Simulation summary

(11-20)-oriented In2Ga3PSb4 surface in R3m, 4.3 Å film / DFT (r2SCAN) / surface energy σ: 0.3 J/m^2
Ba2Ag3Al4Sn in P-4m2, neutral Ba-site vacancy, 30-atom cell / DFT (PBEsol) (remark: doubtful: it relaxed to a cell whose proportions differ from the given one's by over 8%) / density of states within about 0.4 eV of the Fermi energy: 0.544 states/eV per atom
(100)-oriented Rb2AuCuTe2 surface in C2/m, 8.0 Å film / hybrid DFT (HSE06) / computed band gap: 2.3 eV
V2W5C2N5 in P3m1 / DFT (r2SCAN) / density of states within about 0.4 eV of the Fermi energy: 0.318 states/eV per atom
PdAu4Al in Amm2 / EAM (force field) (remark: without LO-TO splitting) / highest Γ-point phonon frequency: 221 cm-1
hexagonal Mn3Sn in P6_3/mmc, In on the Sn site, 1 in 6 / DFT (r2SCAN) (remark: doubtful: the cell may not be fully relaxed) / unit-cell edge length a: 5.676 Å / c-axis lattice parameter: 4.532 Å / doped-site bond distance d_avg, averaged over the 12 nearest neighbours: 2.845 Å / lattice volume change on a per-atom basis: -4.553 %
(010)-oriented Ga3P2As surface in Cc, 5.8 Å film / r2SCAN+D4 / E_vac − E_CBM: 4.9 eV
Y2TiInN in P4/mmm, vanadium on the Ti site, 16.7% V / PBEsol+DMFT / maximum long-time d-shell magnetic moment in the paramagnetic phase: 2.234 μ_B / largest instantaneous d-shell magnetic moment: 2.686 μ_B